Calculated properties

| Compound | Case | Functional | Remark | Result |
|---|---|---|---|---|
| Si(111), with one H on each top Si atom | etch step (*Si)GeH(OH)2 + HCl(g) → *SiH + GeHCl(OH)2(g) (HCl breaking the last Ge-Si back bond), 1.15 nm² cell | RPBE//r2SCAN+rVV10 | not checked against measurements | adsorption energy of the pre-reaction complex (negative if exothermic) -0.08 eV; overall reaction energy (isolated reactants to isolated products) -0.59 eV; relative energy of the adsorbed product state (separated reactants = 0) -0.45 eV; desorption energy of the gas-phase product -0.15 eV |
| otherwise H-covered 4H-SiC(000-1) with bilayer steps | reaction GeH4(g) → GeH3* + H* (dissociative adsorption; GeH3 goes to the C atom and H to the Si atom) at an atom of a step's edge and the lower terrace's nearest (bare Si and bare C), 2.62 nm² cell | r2SCAN+rVV10 | not checked against measurements | precursor-state adsorption energy before reaction (negative = bound) -0.24 eV; reaction energy relative to the separated reactants -2.63 eV; E(product, best site found) − E(separated reactants) -3.56 eV |
| Cl-passivated Si(001)-(2×1) with one P atom immediately below the reaction site | reaction SiH4(g) + Cl* → H* + SiH3Cl(g) (exchange with a surface group; the two bonds swap partners) at a surface Si atom, 2.36 nm² surface cell | RPBE//r2SCAN+rVV10 | not checked against measurements | precursor-state adsorption energy before reaction (negative = bound) 0.08 eV; reaction energy ΔE, separated reactants → separated products -0.20 eV; energy change from separated reactants to products still adsorbed on the surface 0.95 eV |
| Si0.5Ge0.5(100)-(2×1), with one F on each dimer atom | etch step (*Ge)SiF3 + HF(g) → *GeH + SiF4(g) (HF breaking the last Si-Ge back bond; once the site has reacted with 2 F2), at a site where one Si atom starts bonded to F at 1.56, F at 1.59, F at 1.59, Ge at 2.36 Å, 1.22 nm² cell | HSE06-D3(BJ)//r2SCAN+rVV10 | not checked against measurements; one random arrangement of the alloy | adsorption energy of the unreacted molecule (negative = exothermic) -0.37 eV |
| a-SiO2 slab carrying 1.4 free OH per nm² of surface | etch step (*O)3SiF + HF(g) → (*O)2SiF2 + *OH (HF breaking the Si-O back bond), reacting Si: initial d(Si-F) = 1.58 Å, d(Si-O) = 1.62, 1.64, 1.66 Å, 1.66 Å bond broken, 1.45 nm² supercell | HSE06-D3(BJ)//r2SCAN+rVV10 with a CCSD(T) cluster correction | not checked against measurements; one patch of a glass that a learned potential made; one site of one small amorphous model; the surface is metastable, as it has a lower form | adsorption energy of the pre-reaction complex (negative if exothermic) -0.40 eV; reaction energy from separated reactants to product -1.87 eV |
| H/Ge(111) at a coverage of one H on every top-layer Ge atom | etch step (*Ge)3GeH + HBr(g) → (*Ge)2GeHBr + *GeH (HBr breaking the Ge-Ge back bond), 1.25 nm² surface cell | HSE06-D3(BJ)//r2SCAN+rVV10 | not checked against measurements | adsorption energy of the pre-reaction complex (negative if exothermic) -0.22 eV; reaction energy from separated reactants to product 0.17 eV |
| hydroxylated (-111) surface of monoclinic HfO2, bearing 2.3 terminal and 2.3 bridging OH groups per square nanometre | reaction O-H* + Zr(NMe2)4 → O-Zr(NMe2)3* + HNMe2 (first ligand exchange), 1.31 nm² surface cell | r2SCAN+rVV10 | not checked against measurements | precursor-state adsorption energy before reaction (negative = bound) -3.22 eV; reaction energy ΔE, separated reactants → separated products -3.56 eV; energy change from separated reactants to products still adsorbed on the surface -3.52 eV |
| AlN(10-10) surface without adsorbates | reaction N2H4(g) → N2H3* + H* (dissociative adsorption; N2H3 goes to the Al atom and H to the N atom) at two bonded surface atoms (bare Al and bare N), 1.23 nm² surface cell | HSE06-D3(BJ)//r2SCAN+rVV10 | not checked against measurements | precursor-state adsorption energy before reaction (negative = bound) -2.68 eV; reaction energy relative to the separated reactants -3.72 eV |
| β-Si3N4 (0001) surface with NH2 and NH densities of 6.0 and 6.0 nm⁻², respectively | reaction N-MoF5* + NH3 → N-MoF4(NH2)* + HF (co-reactant's ligand exchange; following N-H* + MoF6 → N-MoF5* + HF; the grafted Mo is bonded to one N of the surface; one surface proton has also moved), 1.50 nm² surface cell | r2SCAN+rVV10 | not checked against measurements | precursor-state adsorption energy before reaction (negative = bound) -0.54 eV; reaction energy ΔE, separated reactants → separated products 0.64 eV; reaction energy from separated reactants to separated products, best site found 0.54 eV; energy change from separated reactants to products still adsorbed on the surface 0.01 eV; product desorption energy 0.63 eV |
| clean β-Ga2O3(010) surface | ligand transfer O* + COCl2 → O-COCl* + Cl*, which hands Cl to a top Ga atom (originally bonded to 3 O), 1.37 nm² surface cell | ωB97M-V//r2SCAN+rVV10 | not checked against measurements; the surface is metastable, as it has a lower form | adsorption energy of the unreacted molecule (negative = exothermic) -1.01 eV; reaction energy from the separated reactants to the product -3.09 eV; best-site reaction energy, ΔE_r, with the separated reactants as the zero of energy -3.89 eV |
| Ru(0001) at zero adsorbate coverage | etch step HF(g) → F (on 3 Ru) + H (on 3 Ru) (HF breaking its H-F bond), 1.01 nm² surface cell | RPBE//r2SCAN+rVV10 | not checked against measurements | adsorption energy of the unreacted molecule (negative = exothermic) 0.08 eV; reaction energy from the separated reactants to the product -0.41 eV |
| surface-fluorinated α-Al2O3(0001), 15.3 F nm⁻² | ligand transfer F* + SiCl4 → Cl* + SiFCl3, which hands Cl to a top Al atom (originally bonded to 3 O and 3 F; already with 1 Cl in place of as many F), 1.37 nm² surface cell | ωB97M-V//r2SCAN+rVV10 | not checked against measurements | adsorption energy of the unreacted molecule (negative = exothermic) -0.35 eV; reaction energy with the surface in its lowest-energy configuration found, separated reactants to separated products 0.73 eV |
| clean GaAs(110) | reaction SiMe3(NMe2) → SiMe3* + NMe2* (dissociative adsorption), 1.35 nm² surface cell | rev-vdW-DF2//r2SCAN+rVV10 | not checked against measurements | precursor-state adsorption energy before reaction (negative = bound) -0.81 eV; reaction energy relative to the separated reactants -0.36 eV |
| α-AlF3(01-12) plus one AlF3 unit | ligand transfer F* + Sn(acac)2 → acac* + SnF(acac), which hands acac to the added Al atom (originally bonded to 5 F), 1.92 nm² surface cell | r2SCAN+rVV10 | not checked against measurements | adsorption energy of the unreacted molecule (negative = exothermic) -0.70 eV; reaction energy with products still adsorbed, relative to the separated reactants -2.10 eV; reaction energy with the surface in its lowest-energy configuration found, separated reactants to separated products -1.03 eV |
| otherwise hydrogen-terminated silicon (001)-(2×1) with one tin atom just below the adsorption site | reaction SiH2Cl2(g) → SiH2Cl* + Cl* (dissociative adsorption) at the two atoms of one dimer (bare Si and bare Si), 2.36 nm² surface cell | RPBE//r2SCAN+rVV10 | not checked against measurements | precursor-state adsorption energy before reaction (negative = bound) 0.12 eV; reaction energy relative to the separated reactants -1.60 eV |
| bare Ir(111) | etch step NF3(g) → F (on 1 Ir) + NF2 (on 1 Ir) (NF3 breaking its N-F bond), 1.02 nm² cell | rev-vdW-DF2//r2SCAN+rVV10 | not checked against measurements | adsorption energy of the unreacted molecule (negative = exothermic) -0.25 eV; reaction energy from the separated reactants to the product -1.85 eV |
| W(110) surface, no adsorbates or surface termination groups | reaction SiH4 → SiH3* + H* (dissociative adsorption), 1.13 nm² surface cell | r2SCAN+rVV10 | not checked against measurements | precursor-state adsorption energy before reaction (negative = bound) -3.14 eV; reaction energy relative to the separated reactants -3.52 eV |
| H-passivated Si0.75Ge0.25(001)-2×1, except at the reaction site, pseudomorphic to Si with −1.0% in-plane strain | reaction SiHCl3(g) → SiHCl2* + Cl* (dissociative adsorption; SiHCl2 goes to the Ge atom and Cl to the Si atom) at the two atoms of one dimer (bare Si and bare Ge), 2.36 nm² surface cell | RPBE//r2SCAN+rVV10 | not checked against measurements; one random arrangement of the alloy | precursor-state adsorption energy before reaction (negative = bound) 0.16 eV; reaction energy relative to the separated reactants -1.21 eV |
| Mo(110) with a 0.5 ML p(2×1) O overlayer in threefold hollow sites | reaction NH3 → NH2* + H* (dissociative adsorption), 1.12 nm² surface cell | rev-vdW-DF2//r2SCAN+rVV10 | not checked against measurements | precursor-state adsorption energy before reaction (negative = bound) -1.10 eV; reaction energy relative to the separated reactants -0.71 eV; E(product, best site found) − E(separated reactants) -1.35 eV |